First-principles data

optB88-vdW//rev-vdW-DF2 gives CO/NbSi2(10-12) adlayer system with Si termination (1.53 nm² cell) (remark: not checked against measurements) a mean energy of adsorption per adsorbed species at 0.7 nm⁻² (more negative = stronger binding, zero = unbound) of -1.37 eV, a mean energy of adsorption per adsorbed species at 2.0 nm⁻² (more negative = stronger binding, zero = unbound) of -1.32 eV, a mean energy of adsorption per adsorbed species at 3.9 nm⁻² (more negative = stronger binding, zero = unbound) of -1.29 eV, a mean energy of adsorption per adsorbed species at 5.9 nm⁻² (more negative = stronger binding, zero = unbound) of -1.23 eV, a mean energy of adsorption per adsorbed species at 6.5 nm⁻² (more negative = stronger binding, zero = unbound) of -1.15 eV and a mean energy of adsorption per adsorbed species at 7.8 nm⁻² (more negative = stronger binding, zero = unbound) of -1.04 eV.
HSE06 on r2SCAN+rVV10 geometries predicts that layered hexagonal AlN doped with 50 cat% Y, held flat (stress-free, one quasi-random Al24Y24N48 cell) (remark: not checked against measurements) has a ΔE_v relative to wurtzite (anion alignment) of 0.77 eV and a CBO with respect to the wurtzite phase (anion-aligned, positive if higher than in wurtzite) of -0.36 eV.
r2SCAN + spin-orbit coupling + Boltzmann transport with a constant mean free path gives ThCr2Si2-type SrCo2Si2 (r2SCAN structure) (remark: not checked against measurements) a three-axis-averaged transverse orbital Δρ/ρ(0) at Bℓ = 100 T nm (ℓ the mean free path) of 0.46 %, a three-axis-averaged transverse orbital Δρ/ρ(0) at Bℓ = 1000 T nm (ℓ the mean free path) of 15 %, a relative resistivity change from orbital motion in a longitudinal magnetic field, averaged over three axes at Bℓ = 100 T nm of 0.067 % and a relative resistivity change from orbital motion in a longitudinal magnetic field, averaged over three axes at Bℓ = 1000 T nm of 1.8 %.
HSE06 ΔSCF on r2SCAN+rVV10 geometries predicts that an S atom (in CH3O3S; bonded to 3 O and C) of reacted MeSO3H (split into CH3O3S (on Zr) and H (on O)) on hydroxylated monoclinic ZrO2 (-111) facet with 4.5 μ-OH groups per nm² (coverage 0.75 per nm²) (remark: not checked against measurements; other products may be lower) has a S 2p3/2 XPS chemical shift vs. gas-phase CH3SO3H (S bonded to 3 O and C) of -1.28 eV.
optB86b-vdW on r2SCAN geometries gives Li substituting for Al in TiAl3 (titanium trialuminide) [I4/mmm] (the lowest of the inequivalent sites) (remark: not checked against measurements) a dissolution energy of Li with elemental bulk Li and Al as reference states of 1.12 eV.
r2SCAN+rVV10 gives the polar Pca2₁ phase of HfO2 with 6.25 cat.% Al and compensating vacancies on 1.56% of O sites (clamped to the polar phase's (001) plane at 0% biaxial strain, in its own lowest orientation, one quasi-random Hf30Al2O63 cell) (remark: not checked against measurements) an energy relative to the polar orthorhombic Pca2_1 film of 0.0 meV per formula unit.
r2SCAN+rVV10 gives BCl3 on Si0.5Ge0.5(100) with mixed Si–Ge dimers, OH on the Si end and H on the Ge end, on alternate sides of the row (coverage 0.82 per nm², intact) (remark: one random arrangement of the alloy) a surface deformation energy of 0.36 eV, a deformation energy of the adsorbate of 1.12 eV, an interaction energy of the deformed adsorbate and surface of -2.37 eV, a non-local dispersion part of the adsorption energy of -0.36 eV, a zero-point energy change upon adsorption (ΔZPE) of 0.02 eV and a highest harmonic vibrational frequency of the adsorbate of 820 1/cm.
r2SCAN+rVV10 gives 6-atom tungsten nucleus on α-cristobalite SiO2(101) bearing 4.9 single (non-geminal) silanols per nm² (lowest form found, unreacted with the surface) (remark: this method missed its lab check; may include a change of the surface itself; rests on an intact structure that is metastable against reacting with the surface) an energy gain per atom on clustering of isolated adatoms (positive if clustering is favorable) of 4.51 eV, an E_(N−1) + E_1 − E_N (adsorbed clusters and isolated adatom) of 5.78 eV, a formation energy per atom with respect to bulk metal of 3.60 eV, an E_bind per atom, free-atom reference (positive = stable) of 4.75 eV, an energy cost of dividing into two surface-bound clusters with 4 and 2 atoms of 7.60 eV and an energy cost of dividing into two surface-bound clusters with 3 and 3 atoms of 8.68 eV.
ωB97X-D3(BJ) gives gaseous Bi(OH)2⁺ (singlet, cation of: dihydroxobismuth) a q_Hirshfeld(Bi) of 1.15 e, a lowest Hirshfeld charge on a single hydroxo ligand of -0.08 e and a maximum Hirshfeld group charge q(OH) of an individual hydroxo ligand of -0.06 e.
harmonic transition-state theory on RPBE//rev-vdW-DF2 predicts that the loss of one I atom from adsorbed MoOI3 to the Mo(110) surface, leaving MoOI2* and I*, at a silicon precoverage of 14.3 atoms per nm² (1.12 nm² cell) (remark: the surface itself rearranges) has a log10 k_b (s⁻¹ per site, unit coverages) at 300 °C of 10.6.
r2SCAN meta-GGA predicts that an O atom (bonded to 1 In and 2 Ga; 2.41 Å from the defect) at an O vacancy holding one H (charge +1; as H on metal; the missing O was bonded to 1 In, 1 Ga and 1 Zn; nearest metals Zn at 1.7 Å, Ga at 2.0 Å, In at 2.6 Å, Ga at 3.1 Å and Ga at 3.2 Å) in In-Ga-Zn oxide (amorphous, 1:3:2 metal atomic ratio) (remark: not checked against measurements; a learned potential made the glass; without the cell's charged background, about 0.2 eV higher per unit of positive charge; with the core hole its sign may differ) has an initial-state O 1s core-level shift (CLS) from the mean O binding energy in the defect-free film of 0.77 eV and a ΔE_B(O 1s, initial state) with respect to the same site in the defect-free cell of 0.50 eV.
HSE06 hybrid DFT gives diffusion of the O vacancy along the Σ13 (510)[001] symmetric tilt grain boundary in rock-salt MgO (charge 0) (remark: not checked against measurements; not relaxed in its magnetic state) a [001] migration barrier of 3.30 eV, a [1-50] migration barrier of 3.76 eV, a lowest activation energy for migration along the boundary minus that in the bulk of -1.45 eV and a migration barrier in the easiest direction minus the bulk's, plus the segregation energy of -2.10 eV.
DFT (PBEsol) gives pseudomorphic V/WC(0001) with a clean, W-terminated substrate (remark: the same calculation in r2SCAN+rVV10 missed its lab check on wetting; the program warned about an electronic state) an E_b per atom at 1 ML vs. free atoms (positive = bound) of 5.55 eV.
ωB97X-D3(BJ) gives gaseous Si(allyl)(OMe)3⁺ (doublet, rearranged, cation of: (allyl)trimethoxysilane) a shortest Si–C interatomic distance of 2.027 Å and a shortest Si–O interatomic distance of 1.597 Å.
B2GP-PLYP-D3(BJ)//ωB97X-D3(BJ) gives the gas-phase ion-pair formation e⁻ + Ru(cod)(CO)2 → Ru(cod)(CO)⁻ + CO⁺ + e⁻ (cod: 1,5-cyclooctadiene) (remark: not checked against measurements) a thermochemical threshold at 0 K of 15.02 eV.
HSE06 ΔSCF on r2SCAN+rVV10 geometries gives a Si atom (in C3H9Si; bonded to 3 C, and to O of the surface) of the adsorbed product of the step O-H* + SiMe3(NMe2) → O-SiMe3* + HNMe2 on OH- and NH-covered beta-phase Si3N4(0001) (6.0 and 6.0 per nm², respectively) (coverage 0.67 per nm²) (remark: its lab check passed, but had no case like this; the surface is metastable, as it has a lower form; the product may have lower forms) a Si 2p3/2 binding energy (referenced to the vacuum level of the adsorbate-free surface, calibrated to one measured line) of 106.53 eV and a Si 2p3/2 binding energy shift relative to the substrate peak of -0.62 eV.
r2SCAN meta-GGA predicts that a Ga atom (bonded to 4 O; 3.46 Å from the defect) at an O vacancy (charge 0; the missing O was bonded to 1 In, 1 Ga and 1 Zn; nearest metals In at 1.4 Å, Zn at 1.9 Å, Zn at 2.7 Å, Ga at 3.1 Å and In at 3.4 Å) in In-Ga-Zn oxide (amorphous, 4:2:3 metal atomic ratio) (remark: such values missed their lab check; a learned potential made the glass) has a ⁷¹Ga NMR quadrupolar coupling parameter C_Q of 15.5 MHz and a η_Q of 0.19.
r2SCAN+rVV10//rev-vdW-DF2 gives atomic N adlayer on Al-terminated Al3Ta(110) (1.4 nm² cell) (remark: not checked against measurements; may be too high, as it was run without spin) an average formation energy per adsorbate with respect to N2 gas, 0.7 adsorbates/nm² of -0.86 eV and an average formation energy per adsorbate with respect to N2 gas, 2.2 adsorbates/nm² of -1.00 eV.
rev-vdW-DF2 gives CN adsorbed on the Co (0001) facet a closest C(ads)–Co(surf) contact of 1.89 Å, a closest N(ads)–Co(surf) contact of 2.04 Å and a C–N bond length in the adsorbate of 1.26 Å.
r2SCAN+rVV10 gives a parallel bilayer of ZrS2 on H-MoTe2 sliding from AbA BcA to AbA CaB stacking (sites lettered from the bottom, anions in capitals, strained to a common lattice) (remark: not checked against measurements; rough, as the gap is nearly or fully closed) a change in the electrostatic potential step (top vacuum minus bottom vacuum) of 7.2 mV, a switchable P_2D (half the absolute change in vertical dipole per area) of 0.032 pC/m, an interlayer binding energy (in AbA BcA stacking) of 20.20 meV/Å², a sliding barrier (out of AbA BcA stacking) of 31.52 meV per unit cell, a sliding barrier per area (out of AbA BcA stacking) of 2.805 meV/Å² and an interlayer slip barrier from AbA CaB stacking of 2.52 meV per unit cell.
B3LYP-D4/C-PCM gives the aqueous cleavage of the Sn-O bond of Sn(OH)3-OZn(OH)(H2O)2 (a cluster model of an oxide of In, Ga, Zn or Sn, such as IGZO or ITO) by F⁻ (3 further explicit waters, etchant at 1 mol/L, a path on which the metal first binds the new group) (remark: this method missed its lab check; the metal has fewer neighbors than in many solids, so may react far more easily than its film; the metal may hold too few waters; ωB97M-V's barriers on metals are below measured ones; forms with a further bridge, which can be much lower, were left out) a free-energy increase ΔG at 25 °C between the two states identified by ωB97M-V as setting the barrier of 50.5 kJ mol⁻¹.
PBEsol + Boltzmann transport gives Al5Mo [R-3c] (remark: the same calculation in r2SCAN missed its lab check) a ρ_ph along the a axis at 373 K of 26.3 uOhm cm, an electron-phonon resistivity at 373 K along [001] of 26.0 uOhm cm and a direction-averaged phonon-limited resistivity at 373 K of 26.2 uOhm cm.
optB88-vdW//r2SCAN+rVV10 predicts that the reaction [C6H18NSi2]* + MoO2Cl2 → Cl* + [C6H18NSi2]MoO2Cl* at a full inhibitor layer of hexamethyldisilazane (bound by SiMe3(NHSiMe3) → Si2C6H18N* + ½ H2; 1.7 per nm²) on TiN(100) (clean surface) (1.78 nm² cell) (remark: not checked against measurements; in the adsorbed product the ligand only bridges to the surface; its electronic state is in doubt) has a ΔE_r for forming the adsorbed products from the non-interacting reactants of -2.59 eV.
ωB97M-V//ωB97X-D3(BJ) predicts that the gas-phase dissociative ionization e⁻ + ZrCpCl → ZrCp + Cl⁺ + 2 e⁻ (remark: not checked against measurements; a ground state's spin is unsure) has a thermochemical threshold at 0 K of 18.62 eV.